| Formula | Space group | System | Functional | Remark | Result |
|---|---|---|---|---|---|
| Ta2W3 | P4/mmm | (001) surface, 8.0 Å film | DFT-PBEsol | - | surface energy per unit area 4.54 J m-2 |
| Cu2In | Fd-3m, #227 | Mg_In center, 1 in every 8 substituted | DFT-PBEsol | doubtful | density of electronic states g(E) within roughly 0.4 eV on either side of the Fermi level 0.330 states/eV per atom |
| Ga | - | (010) film, about 12 Å thick, with In for the outermost Ga | hybrid DFT (HSE06) | doubtful | density of electronic states g(E) within roughly 0.2 eV on either side of the Fermi level 0.336 states/eV per atom |
| YNiGa | Pnma, #62 | (010) slab, t_film = 6.4 Å | rev-vdW-DF2 | - | density of electronic states g(E) within roughly 0.2 eV on either side of the Fermi level 0.936 states/eV per atom |
| HfIrGa5 | P4/mmm | Ge substituting for Ga (12-fold site), 20% Ge | rVV10 | - | density of electronic states g(E) within roughly 0.4 eV on either side of the Fermi level 0.361 states/eV per atom |
| MgLaNi2Si2 | C2/m, #12 | Co_Ni center, 1 in every 8 substituted | r2SCAN+rVV10 | - | density of electronic states g(E) within roughly 0.4 eV on either side of the Fermi level 0.577 states/eV per atom |
| BaTaRuAs2 | I-4m2, #119 | Ga_As center, 1 in every 10 substituted | DFT (r2SCAN) | - | a 3.968 Å; lattice constant c 14.21 Å; doped-site bond distance d_avg, averaged over the 4 nearest neighbours 2.600 Å; relative variation of the volume per atom -0.043 % |
| Rb2SiH5F | I4mm, #107 | (100) slab, t_film = 5.7 Å | PET-MAD-S 1.6+D3(BJ) (machine-learned potential) | - | surface energy per unit area 0.29 J m-2 |
| MgZr2Pt | P4mm | neutral Zr vacancy (13-fold site), 32-atom cell, from the pure elements | r2SCAN+SOC | doubtful: it includes the strain energy of another functional's geometry | defect formation enthalpy ΔHf 3.61 eV |
| Ti3Mo2Pt | P4/mmm, #123 | - | DFT-PBEsol | - | average volume per atom 15.3 Å3/atom |
| Bi2InS4Cl | C2/m, #12 | (010) slab, t_film = 7.8 Å | DFT (LDA) | - | VBM depth below vacuum 6.26 eV |
| Sr2Cu | I4/mmm, #139 | (101) slab, t_film = 11.0 Å | DFT (LDA) | - | density of electronic states g(E) within roughly 0.2 eV on either side of the Fermi level 0.902 states/eV per atom |
| PbSi2 | P3m1, #156 | - | DFT (r2SCAN) | - | density of electronic states g(E) within roughly 0.4 eV on either side of the Fermi level 0.124 states/eV per atom |
| Pd2Ge3 | Pnma, #62 | (001) slab, t_film = 6.3 Å | optB88-vdW | doubtful: it includes the strain energy of another functional's geometry | surface energy per unit area 1.06 J m-2 |
| TiPd5Cu2 | I4/mmm, #139 | (100) slab, t_film = 7.9 Å | EAM (force field) | - | surface energy per unit area 1.59 J m-2 |
| Rh2AgZn3 | Cmmm, #65 | - | PBEsol+DMFT | - | calculated band gap 0.00 eV |